With r2SCAN ΔSCF on r2SCAN+rVV10 geometries, we obtain for an O atom (in Cl3HOV; bonded to H and V; donating an H bond to O) of the adsorbed product of the step O-H* + VOCl3 → O-VCl3(OH)* on hydroxylated α-cristobalite SiO₂(101) (single silanols, 4.9 OH/nm²) (θ = 0.61 nm⁻²) (remark: not checked against measurements; the product may have lower forms) an O 1s core-electron binding energy shift (ΔCEBE) relative to O bound to V in an isolated VOCl₃ molecule of -0.77 eV, an initial-state contribution to the oxygen 1s chemical shift from oxygen bonded to vanadium in VOCl₃ vapour of -0.06 eV and a final-state contribution to the O 1s core-level shift relative to O bonded to V in gas-phase VOCl₃ of -0.71 eV.